Relaxed structures from a DFT study of Ge on C's site at the Frank partial of interstitial type in C (Fd-3m)

They can include metastable forms and reference structures, such as a clean host or a free molecule. Learned potentials proposed many of the starting structures, and made any amorphous part.

The defect in the dipole's cell (C623Ge, charge -1, net moment 1 μB), relaxed in r2SCAN:
624
Lattice="13.1884 -13.3421 0.0001 13.2961 13.3421 0.0001 0 0 10.0687" pbc="T T T"
C 16.674 -8.16 0.002
C 16.7 -6.636 0.024
C 12.282 -6.464 0.007
C 18.184 -6.264 0.045
C 9.331 -6.063 0.004
C 13.755 -5.968 0.019
C 9.313 -4.5 0.027
C 13.763 -4.431 0.043
C 10.789 -3.915 0.043
C 18.386 2.16 0.031
C 15.322 3.933 0.035
C 12.339 4.426 0.044
C 16.796 4.546 0.02
C 12.347 5.968 0.019
C 16.776 6.101 0
C 7.924 6.248 0.047
C 13.823 6.473 0.005
C 9.405 6.628 0.028
C 9.43 8.158 0.005
C 18.205 -4.706 0.057
C 19.685 -4.336 0.059
C 15.253 -3.971 0.055
C 19.74 -2.764 0.063
C 15.275 -2.412 0.08
C 10.78 -2.346 0.074
C 7.78 -1.939 0.082
C 16.764 -1.946 0.097
C 12.286 -1.82 0.078
C 16.676 -0.35 0.127
C 12.3 -0.251 0.103
C 13.802 0.254 0.097
C 13.824 1.824 0.073
C 9.32 1.922 0.122
C 10.822 2.39 0.091
C 15.34 2.356 0.058
C 6.37 2.74 0.089
C 10.843 3.955 0.061
C 6.424 4.319 0.068
C 7.9 4.686 0.065
Ge 18.563 0.237 0.181
C 9.327 0.306 0.186
C 7.851 -0.164 0.292
C 5.33 -0.9 1.01
C 3.875 -0.72 1.076
C 22.27 -0.693 1.144
C 3.866 0.714 1.098
C 22.294 0.752 1.147
C 20.872 0.968 1.106
C 2.532 1.259 1.149
C 13.001 -12.575 1.17
C 15.849 -10.586 1.208
C 11.59 -10.525 1.203
C 13.01 -10.007 1.212
C 8.647 -8.68 1.23
C 13.015 -8.494 1.237
C 10.096 -8.059 1.239
C 14.475 -8.015 1.249
C 7.138 -6.29 1.245
C 7.116 -4.739 1.247
C 4.118 -3.129 1.192
C 21.948 -3.104 1.233
C 23.447 -2.749 1.215
C 5.548 -2.385 1.184
C 23.589 -1.25 1.169
C 24.92 1.28 1.171
C 20.588 2.445 1.212
C 4.157 3.112 1.225
C 22 3.167 1.211
C 18.975 6.337 1.246
C 11.63 8.02 1.249
C 16.013 8.088 1.232
C 13.09 8.504 1.235
C 17.471 8.718 1.22
C 13.096 10.018 1.209
C 14.517 10.541 1.194
C 14.489 12.076 1.158
C 13.109 12.586 1.169
C 17.395 -8.731 1.258
C 18.913 -6.859 1.305
C 10.075 -6.53 1.259
C 14.491 -6.495 1.273
C 15.976 -6.064 1.287
C 11.542 -5.963 1.272
C 20.412 -4.945 1.301
C 15.997 -4.515 1.308
C 11.536 -4.417 1.296
C 17.49 -4.098 1.323
C 8.566 -4.03 1.29
C 13.026 -3.9 1.307
C 8.534 -2.415 1.33
C 13.033 -2.344 1.331
C 14.54 -1.851 1.343
C 10.033 -1.831 1.343
C 11.566 1.848 1.349
C 16.09 1.846 1.32
C 13.077 2.347 1.329
C 17.594 2.492 1.311
C 13.082 3.903 1.306
C 8.621 4.09 1.333
C 17.54 4.085 1.292
C 14.574 4.429 1.29
C 10.11 4.51 1.315
C 19.001 4.792 1.251
C 5.698 4.931 1.305
C 14.565 5.978 1.267
C 10.131 6.061 1.29
C 11.615 6.497 1.274
C 16.034 6.561 1.254
C 7.198 6.846 1.305
C 8.712 8.731 1.261
C 17.527 -2.5 1.359
C 19.043 -2.115 1.432
C 14.541 -0.27 1.372
C 10.06 -0.234 1.406
C 16.045 0.226 1.375
C 11.556 0.275 1.373
C 7.086 2.093 1.419
C 8.584 2.499 1.371
C 7.12 0.436 1.664
C 19.115 -0.523 1.813
C 5.731 -0.066 2.158
C 20.441 0.073 2.246
C 4.636 1.047 2.345
C 13.674 -12.064 2.432
C 3.353 -2.724 2.438
C 3.248 -1.239 2.367
C 21.51 -1.035 2.392
C 1.859 -0.751 2.404
C 24.264 -0.747 2.431
C 1.855 0.757 2.412
C 24.27 0.766 2.432
C 22.895 1.262 2.414
C 12.44 12.073 2.436
C 13.713 -10.527 2.465
C 10.874 -10.026 2.47
C 15.156 -10.048 2.474
C 10.843 -8.523 2.492
C 15.193 -8.55 2.502
C 16.675 -8.158 2.519
C 12.289 -7.986 2.502
C 7.871 -6.729 2.505
C 16.703 -6.632 2.541
C 12.285 -6.461 2.525
C 9.33 -6.066 2.522
C 13.76 -5.963 2.536
C 9.312 -4.502 2.544
C 6.379 -4.31 2.492
C 6.321 -2.755 2.479
C 21.253 -2.514 2.492
C 4.864 2.517 2.477
C 22.766 2.75 2.459
C 19.8 2.799 2.491
C 19.736 4.354 2.5
C 16.796 4.541 2.541
C 21.194 5.078 2.494
C 12.347 5.967 2.536
C 16.776 6.1 2.519
C 13.823 6.473 2.522
C 9.406 6.627 2.544
C 18.24 6.769 2.502
C 13.819 7.999 2.498
C 9.432 8.156 2.522
C 18.215 8.301 2.487
C 15.267 8.546 2.485
C 10.914 8.553 2.504
C 15.238 10.048 2.458
C 10.951 10.053 2.478
C 12.394 10.535 2.466
C 18.186 -6.26 2.561
C 18.212 -4.699 2.574
C 13.769 -4.423 2.559
C 19.693 -4.34 2.583
C 15.265 -3.958 2.572
C 10.789 -3.916 2.56
C 19.749 -2.774 2.605
C 15.285 -2.392 2.598
C 10.78 -2.346 2.591
C 7.779 -1.94 2.599
C 16.79 -1.93 2.622
C 12.286 -1.819 2.595
C 12.298 -0.251 2.622
C 13.801 0.254 2.617
C 13.824 1.824 2.591
C 9.32 1.922 2.639
C 18.35 2.002 2.583
C 10.822 2.39 2.607
C 15.339 2.355 2.577
C 6.37 2.74 2.606
C 15.321 3.931 2.554
C 10.843 3.955 2.578
C 6.424 4.318 2.585
C 12.339 4.426 2.56
C 7.9 4.686 2.581
C 7.925 6.248 2.563
C 16.797 -0.318 2.681
C 9.326 0.306 2.703
C 7.851 -0.164 2.809
C 18.288 0.116 2.836
C 5.33 -0.9 3.527
C 3.875 -0.72 3.594
C 3.867 0.714 3.616
C 22.248 0.735 3.636
C 20.793 0.909 3.564
C 13.003 -12.575 3.694
C 15.849 -10.586 3.726
C 11.592 -10.526 3.723
C 13.011 -10.007 3.731
C 8.64 -8.69 3.746
C 4.118 -3.129 3.71
C 23.449 -2.753 3.735
C 5.548 -2.385 3.701
C 23.585 -1.253 3.691
C 22.258 -0.705 3.655
C 2.533 1.259 3.667
C 24.923 1.279 3.696
C 20.567 2.409 3.714
C 4.157 3.112 3.742
C 21.993 3.153 3.725
C 16.012 8.089 3.748
C 17.47 8.718 3.737
C 13.097 10.018 3.728
C 14.518 10.541 3.713
C 14.491 12.075 3.679
C 13.111 12.586 3.691
C 17.395 -8.731 3.775
C 13.016 -8.494 3.755
C 10.094 -8.064 3.755
C 14.475 -8.015 3.765
C 18.913 -6.861 3.821
C 10.073 -6.533 3.776
C 14.491 -6.495 3.789
C 7.136 -6.294 3.761
C 15.976 -6.065 3.803
C 11.542 -5.964 3.788
C 20.414 -4.952 3.819
C 7.115 -4.741 3.763
C 15.997 -4.517 3.824
C 11.535 -4.418 3.812
C 17.487 -4.104 3.839
C 8.565 -4.031 3.806
C 13.027 -3.899 3.822
C 21.953 -3.113 3.751
C 8.533 -2.415 3.846
C 13.033 -2.343 3.846
C 16.085 1.841 3.845
C 13.076 2.347 3.847
C 17.585 2.446 3.833
C 13.081 3.903 3.823
C 8.621 4.089 3.849
C 17.543 4.068 3.8
C 14.573 4.429 3.808
C 10.11 4.509 3.832
C 18.997 4.779 3.765
C 5.698 4.929 3.821
C 14.564 5.978 3.784
C 10.131 6.06 3.807
C 18.974 6.331 3.76
C 11.615 6.496 3.791
C 16.033 6.562 3.77
C 7.199 6.841 3.822
C 11.631 8.019 3.767
C 13.091 8.503 3.753
C 8.715 8.725 3.779
C 17.523 -2.512 3.872
C 19.024 -2.119 3.926
C 10.032 -1.831 3.86
C 14.542 -1.849 3.857
C 14.55 -0.272 3.878
C 10.059 -0.234 3.923
C 16.054 0.233 3.901
C 11.554 0.274 3.889
C 11.565 1.848 3.866
C 7.086 2.093 3.936
C 8.584 2.498 3.888
C 18.979 -0.424 4.192
C 7.12 0.435 4.181
C 5.732 -0.066 4.675
C 20.371 0.08 4.704
C 3.249 -1.239 4.885
C 21.465 -1.041 4.891
C 1.859 -0.751 4.923
C 24.251 -0.748 4.949
C 1.855 0.756 4.931
C 24.246 0.763 4.943
C 4.636 1.047 4.863
C 22.854 1.254 4.919
C 13.674 -12.065 4.951
C 13.713 -10.527 4.983
C 10.867 -10.031 4.985
C 15.155 -10.049 4.991
C 15.192 -8.551 5.019
C 10.839 -8.527 5.008
C 16.674 -8.16 5.035
C 12.286 -7.988 5.018
C 7.87 -6.732 5.02
C 12.283 -6.464 5.041
C 9.329 -6.067 5.038
C 6.379 -4.311 5.009
C 6.321 -2.756 4.996
C 3.353 -2.724 4.955
C 21.24 -2.521 5.002
C 4.864 2.517 4.994
C 22.753 2.743 4.973
C 19.791 2.784 5.003
C 19.733 4.346 5.011
C 21.191 5.074 5.008
C 16.775 6.1 5.03
C 13.822 6.473 5.039
C 18.24 6.768 5.016
C 13.818 7.999 5.016
C 9.433 8.153 5.04
C 18.215 8.3 5.002
C 15.266 8.547 5.002
C 10.914 8.552 5.023
C 15.238 10.048 4.976
C 10.95 10.052 4.997
C 12.392 10.535 4.984
C 12.433 12.074 4.956
C 16.7 -6.636 5.057
C 18.184 -6.267 5.076
C 13.758 -5.966 5.052
C 18.207 -4.709 5.087
C 9.311 -4.503 5.06
C 13.766 -4.427 5.075
C 19.686 -4.346 5.088
C 15.26 -3.963 5.087
C 10.788 -3.917 5.076
C 19.733 -2.772 5.108
C 15.279 -2.397 5.111
C 10.779 -2.347 5.106
C 7.779 -1.94 5.116
C 16.78 -1.94 5.135
C 12.284 -1.82 5.11
C 12.297 -0.252 5.134
C 13.799 0.252 5.128
C 13.822 1.824 5.108
C 18.333 1.984 5.106
C 10.822 2.39 5.125
C 15.335 2.355 5.099
C 6.37 2.739 5.123
C 15.32 3.931 5.07
C 10.843 3.955 5.095
C 6.424 4.316 5.102
C 12.338 4.426 5.078
C 16.796 4.54 5.05
C 7.9 4.684 5.098
C 12.347 5.967 5.054
C 7.925 6.243 5.08
C 9.406 6.625 5.062
C 16.769 -0.311 5.198
C 9.325 0.306 5.22
C 9.319 1.922 5.156
C 7.85 -0.164 5.326
C 18.245 0.149 5.317
C 5.33 -0.9 6.044
C 3.876 -0.72 6.111
C 3.867 0.714 6.133
C 22.211 0.732 6.147
C 20.753 0.916 6.089
C 12.995 -12.576 6.207
C 15.849 -10.586 6.243
C 11.586 -10.528 6.238
C 13.007 -10.009 6.247
C 4.118 -3.129 6.226
C 5.548 -2.385 6.218
C 23.559 -1.25 6.203
C 22.218 -0.706 6.167
C 2.533 1.259 6.185
C 24.909 1.278 6.208
C 20.555 2.415 6.234
C 21.986 3.153 6.239
C 13.095 10.018 6.246
C 14.517 10.541 6.23
C 14.488 12.075 6.196
C 13.105 12.586 6.208
C 8.637 -8.689 6.261
C 17.394 -8.733 6.292
C 13.013 -8.496 6.271
C 10.092 -8.065 6.271
C 14.472 -8.019 6.282
C 18.911 -6.866 6.337
C 10.072 -6.534 6.292
C 14.487 -6.5 6.305
C 7.136 -6.293 6.277
C 15.971 -6.072 6.318
C 11.54 -5.966 6.304
C 20.411 -4.963 6.328
C 7.116 -4.74 6.279
C 15.989 -4.528 6.339
C 11.533 -4.42 6.328
C 17.478 -4.12 6.35
C 8.565 -4.031 6.323
C 13.022 -3.904 6.338
C 21.947 -3.114 6.266
C 23.44 -2.752 6.25
C 17.585 2.47 6.349
C 4.156 3.111 6.259
C 13.08 3.904 6.34
C 17.538 4.081 6.305
C 14.572 4.43 6.324
C 10.11 4.509 6.35
C 18.997 4.784 6.277
C 5.697 4.927 6.338
C 14.564 5.979 6.301
C 10.131 6.06 6.325
C 18.975 6.333 6.274
C 11.615 6.496 6.309
C 16.033 6.562 6.285
C 7.199 6.836 6.334
C 11.63 8.019 6.285
C 16.012 8.088 6.264
C 13.09 8.503 6.27
C 8.711 8.723 6.295
C 17.47 8.718 6.253
C 17.508 -2.54 6.375
C 8.533 -2.415 6.363
C 13.027 -2.347 6.361
C 19.02 -2.155 6.396
C 14.528 -1.858 6.37
C 10.032 -1.831 6.377
C 14.531 -0.276 6.388
C 10.059 -0.234 6.439
C 16.018 0.221 6.412
C 11.553 0.274 6.405
C 11.564 1.848 6.383
C 16.08 1.842 6.37
C 13.074 2.347 6.364
C 8.584 2.498 6.405
C 8.621 4.089 6.367
C 7.087 2.093 6.454
C 18.948 -0.481 6.602
C 7.12 0.436 6.698
C 5.732 -0.066 7.192
C 20.313 0.06 7.228
C 3.249 -1.24 7.401
C 21.429 -1.04 7.413
C 1.859 -0.751 7.439
C 1.854 0.756 7.446
C 4.636 1.047 7.38
C 22.842 1.255 7.428
C 13.672 -12.065 7.465
C 13.711 -10.528 7.499
C 15.154 -10.05 7.508
C 10.864 -10.032 7.5
C 15.19 -8.554 7.536
C 10.836 -8.528 7.524
C 12.284 -7.99 7.535
C 7.872 -6.727 7.536
C 6.38 -4.31 7.525
C 6.321 -2.755 7.513
C 3.354 -2.725 7.472
C 21.231 -2.528 7.517
C 24.237 -0.746 7.462
C 24.235 0.764 7.454
C 4.864 2.517 7.512
C 22.748 2.745 7.486
C 19.787 2.817 7.519
C 19.742 4.367 7.527
C 21.192 5.083 7.525
C 16.775 6.103 7.545
C 18.241 6.769 7.532
C 13.818 7.999 7.533
C 18.215 8.301 7.519
C 15.267 8.546 7.519
C 10.911 8.554 7.54
C 15.238 10.047 7.492
C 10.945 10.056 7.513
C 12.388 10.536 7.5
C 12.424 12.075 7.47
C 16.672 -8.163 7.553
C 16.697 -6.641 7.574
C 12.28 -6.467 7.558
C 18.18 -6.272 7.592
C 9.33 -6.065 7.555
C 13.752 -5.972 7.569
C 18.201 -4.723 7.601
C 9.312 -4.501 7.578
C 13.759 -4.436 7.592
C 19.686 -4.368 7.589
C 15.245 -3.981 7.603
C 10.788 -3.916 7.594
C 19.734 -2.829 7.591
C 15.257 -2.425 7.623
C 10.779 -2.347 7.624
C 16.734 -1.992 7.639
C 7.78 -1.94 7.633
C 12.283 -1.821 7.628
C 13.79 0.252 7.643
C 13.819 1.824 7.625
C 18.353 2.099 7.597
C 10.822 2.39 7.642
C 15.334 2.358 7.616
C 6.371 2.74 7.641
C 15.32 3.935 7.586
C 10.843 3.955 7.613
C 6.424 4.317 7.619
C 12.338 4.426 7.595
C 16.795 4.55 7.564
C 7.9 4.685 7.616
C 12.347 5.967 7.571
C 7.924 6.246 7.598
C 13.823 6.473 7.556
C 9.405 6.627 7.58
C 9.43 8.157 7.558
C 16.698 -0.372 7.675
C 12.294 -0.251 7.65
C 18.147 -0.136 7.731
C 9.326 0.306 7.737
C 9.32 1.922 7.673
C 7.851 -0.164 7.843
C 5.33 -0.9 8.561
C 3.876 -0.72 8.628
C 3.867 0.714 8.65
C 12.996 -12.575 8.72
C 4.119 -3.13 8.743
C 5.548 -2.385 8.735
C 23.55 -1.243 8.719
C 22.203 -0.692 8.686
C 22.207 0.743 8.659
C 20.75 0.948 8.669
C 2.532 1.259 8.701
C 24.912 1.279 8.718
C 14.516 10.541 8.746
C 14.488 12.075 8.71
C 13.106 12.586 8.72
C 15.849 -10.586 8.76
C 11.586 -10.527 8.753
C 13.007 -10.009 8.763
C 8.641 -8.682 8.778
C 17.394 -8.732 8.81
C 13.012 -8.497 8.788
C 10.093 -8.062 8.789
C 14.471 -8.021 8.8
C 10.073 -6.532 8.81
C 14.484 -6.504 8.824
C 7.138 -6.289 8.795
C 15.965 -6.078 8.837
C 11.54 -5.965 8.822
C 20.41 -4.95 8.849
C 7.116 -4.739 8.797
C 11.534 -4.419 8.847
C 8.566 -4.03 8.84
C 21.942 -3.102 8.786
C 23.436 -2.746 8.767
C 18.75 -0.824 8.789
C 20.56 2.443 8.756
C 17.599 2.516 8.842
C 4.156 3.112 8.776
C 21.989 3.161 8.756
C 17.537 4.098 8.822
C 14.573 4.431 8.842
C 19.002 4.797 8.795
C 14.565 5.978 8.819
C 10.131 6.061 8.842
C 18.976 6.339 8.792
C 11.614 6.497 8.826
C 16.034 6.561 8.804
C 11.629 8.02 8.801
C 16.013 8.087 8.782
C 13.09 8.504 8.787
C 8.708 8.731 8.815
C 17.471 8.717 8.771
C 13.094 10.018 8.761
C 18.911 -6.862 8.856
C 15.979 -4.541 8.858
C 17.462 -4.141 8.87
C 13.022 -3.904 8.857
C 17.479 -2.587 8.887
C 8.534 -2.415 8.881
C 13.029 -2.348 8.881
C 19.015 -2.242 8.859
C 14.53 -1.86 8.889
C 10.033 -1.831 8.894
C 14.527 -0.274 8.9
C 16.015 0.212 8.925
C 11.555 0.274 8.924
C 11.565 1.848 8.901
C 16.089 1.847 8.874
C 13.075 2.347 8.882
C 8.584 2.499 8.923
C 13.081 3.904 8.857
C 8.621 4.09 8.885
C 10.11 4.51 8.867
C 5.698 4.929 8.857
C 7.198 6.843 8.856
C 10.06 -0.234 8.958
C 7.087 2.093 8.971
C 7.121 0.436 9.215
C 5.732 -0.066 9.71
C 3.248 -1.24 9.918
C 20.471 0.233 9.931
C 4.636 1.047 9.897
C 22.869 1.261 9.949
C 13.672 -12.064 9.981
C 13.712 -10.527 10.016
C 10.868 -10.028 10.018
C 15.155 -10.049 10.025
C 10.84 -8.525 10.042
C 6.38 -4.31 10.044
C 6.321 -2.755 10.03
C 3.354 -2.725 9.989
C 21.233 -2.495 10.043
C 21.454 -0.997 9.967
C 1.859 -0.751 9.955
C 24.249 -0.744 9.974
C 1.854 0.757 9.962
C 24.252 0.767 9.967
C 4.864 2.517 10.029
C 22.756 2.75 10.004
C 19.807 2.858 10.043
C 21.197 5.09 10.045
C 13.819 7.999 10.05
C 18.215 8.301 10.038
C 15.267 8.545 10.036
C 15.238 10.047 10.009
C 10.947 10.056 10.028
C 12.391 10.537 10.015
C 12.431 12.075 9.981
C 15.191 -8.552 10.053
C 12.286 -7.988 10.053
C 7.875 -6.723 10.055
C 19.752 4.383 10.051
C 18.241 6.769 10.052
C 10.911 8.555 10.055
